Simulation summary

Formula; System; Method; Remark; Initial-state O 1s binding energy relative to the average for oxygen in the defect-free film [eV]; Initial-state ΔBE(O 1s) vs. the same atom without the defect [eV]
non-crystalline InGaZnO4; "O atom (bonded to 1 In, 1 Ga and 1 Zn; 3.53 Å from the defect) at an O vacancy holding one H (charge -1; as H on metal; the missing O was bonded to 1 In and 3 Zn; nearest metals In at 1.4 Å, Zn at 2.2 Å, Zn at 2.4 Å, Zn at 3.0 Å and In at 3.2 Å)"; r2SCAN; "not checked against measurements; a learned potential made the glass; metals trap two of the electrons, and in HSE06 such forms are almost never as stable as charge +1; includes a lasting rearrangement of the glass; without the cell's charged background, about 0.2 eV higher per unit of positive charge; with the core hole its sign may differ"; 0.03; 0.02
amorphous Ga2O3; "O atom (bonded to 3 Ga; 3.94 Å from the defect) at interstitial H (charge -1; as a hydroxyl; nearest metals Ga at 2.4 Å, Ga at 2.7 Å, Ga at 3.6 Å, Ga at 3.7 Å and Ga at 3.7 Å)"; r2SCAN; "not checked against measurements; a learned potential made the glass; metals trap two of the electrons, and in HSE06 such forms are almost never as stable as charge +1; without the cell's charged background, about 0.2 eV higher per unit of positive charge; with the core hole its sign may differ"; -0.23; -0.12